At the r²SCAN, harmonic level, orthorhombic ordered Sr2Hf0.5Ti0.5O4 [Cmmm] shows a frequency of the lowest-lying optic mode at the Brillouin-zone centre (r²SCAN, imaginary taken as negative) of -52 cm^-1, a frequency of the top phonon branch at Γ at the r2SCAN level, ignoring LO-TO splitting of 848 cm^-1, a minimum r2SCAN phonon frequency at cell-doubling zone-boundary points (negative if imaginary) of -53 cm^-1, a r²SCAN minimum phonon frequency (negative if imaginary, otherwise set to 0) of -53 cm^-1 and a r²SCAN maximum phonon frequency ω_max of 848 cm^-1.

At the r2SCAN level, orthorhombic In2O [Cmcm] shows a magnetic moment of 0.00 μB per atom.

At the r²SCAN+rVV10 level, cubic CaY2Te4 [Fd-3m] shows a compression modulus of 41 GPa.

According to AMSET (on r²SCAN's bands), Mg2SnGeP4 [Pc] (light: 450, lifetime: 1, gap: HSE06, bands: semilocal) has an electron mobility μn in the solar cell of 104.2 cm²/(V s) and a hole mobility (μh) of the cell's absorber of 136.0 cm²/(V s).

According to r2SCAN, cubic GdO [F-43m] has a calculated direct band gap of 0.42 eV.

At the r2SCAN level, FeRhAl2 [P4/mmm] shows a largest atomic magnetic moment of 2.21 μ_B and a FM stabilisation energy against the most favourable competing order of -47 meV per magnetic atom.

At the r2SCAN level, Ti2GeO2 [Pnma] shows a volume of 12.1 Å3/atom.

According to r²SCAN+U, orthorhombic Ca4V3O7 [Immm] has an E_f of -2.67 eV atom⁻¹.

According to r²SCANh, NaBO2 [I-42d] has an E_f of -2.38 eV atom⁻¹. As measured, NaBO2 (R-3c) has a formation enthalpy of -977 kJ/mol (298 K).

At the r2SCAN level, CsGaTe2 [C2/c] shows a G-modulus of 5 GPa and a Young's modulus of elasticity of 14 GPa.

At the r²SCAN+U level, CaV2O5 [Pmmn] shows a largest atomic magnetic moment of 0.71 μ_B, a magnetization of 0.00 T and a FM stabilisation energy against the most favourable competing order of -15 meV per magnetic atom.

According to r²SCAN+U, trigonal MnFe6In3GaTiO18 (0001) [P3] has a surface energy σ of 1.22 J m-2.

At the r²SCAN+DMFT at 600 K with a fixed double counting, paramagnetic level, orthorhombic MoMn2GeC [Cmcm] (double counting: fixed, bands: r2scan, kelvin: 600) shows a calculated paramagnetic-phase band gap from dynamical mean-field theory of 0.0 eV, a long-time local moment from DMFT of 2.15 μ_B and an equal-time local moment from DMFT of 2.76 μ_B.

According to r2SCAN, trigonal La5CuTi3O15 [P3c1] (bands: r2scan) has a bandwidth W of the frontier d manifold of 0.15 eV, a maximum hopping amplitude t_max of the frontier d bands of 0.023 eV and an on-site energy spread within the frontier d manifold of 0.00 eV.

At the HSE06 level, hexagonal DyPtAu [P-62m] shows a B (HSE06) of 122 GPa, a shear modulus calculated with the HSE06 hybrid functional of 34 GPa and a HSE06 Young's modulus of 93 GPa.

At the HSE06 level, monoclinic Ba4Zn3Fe2Si3O16 [P21] shows a calculated energy band gap of 3.16 eV.

At the r²SCAN+U level, triclinic MgMn2MoO6 [P1] shows a crystallographic density Dx of 4.94 g cm⁻³ and a formation energy with respect to competing phases of 48 meV/atom.

At the r²SCAN+rVV10 level, monoclinic NiSnSb2S6 [P21/c] shows a crystallographic density Dx of 4.74 g cm⁻³, a formation energy with respect to competing phases of 7 meV/atom and a cohesive energy of the solid of 3.65 eV atom⁻¹.

At the r²SCAN+rVV10 level, monoclinic YSnVS5 [Pm] (remark: the magnetic order is undecided) shows a magnetic moment of 0.23 μB per atom.

According to r2SCAN, tetragonal TiCo5Bi [P4/mmm] has an E_f of 0.07 eV atom⁻¹.

At the r2SCAN level, triclinic ordered CaSn0.5Si0.5Te3 [P-1] shows an E_f of -0.83 eV atom⁻¹.

According to r²SCAN+rVV10, MgAl2TiO6 [R-3] has a magnetic moment of 0.00 μB per atom.

According to r2SCAN, the (001) surface of HfTi3Fe2Pd3Sn4 [P42mc] has a surface energy σ of 1.42 J m-2.

At the r2SCAN level, monoclinic Cu5ScO4 [P2/c] shows a magnetic moment of 0.00 μB per atom.